Simulation summary

transition-state theory on optB88-vdW//r2SCAN+rVV10 gives the reaction [C2H5O]* + MoOCl4 → Cl* + [C2H5O]MoOCl3 at a full inhibitor layer of ethanol (bound by EtOH + OH* → C2H5O* + H2O; 3.4 per nm²), less one molecule per cell, on amorphous SiO$_2$ surface bearing 4.1 OH groups per nm² (1.45 nm² periodic slab, gas held at 10 Pa) (remark: not checked against measurements; one patch of a glass that a learned potential made; the slab has a lower form; with estimated vibrations) a log10(net TOF / s⁻¹) at 250 °C, without competing reactions of -4.0, a log10(net TOF / s⁻¹) at 400 °C, without competing reactions of -3.4 and a log10(net TOF / s⁻¹) at 550 °C, without competing reactions of -3.0.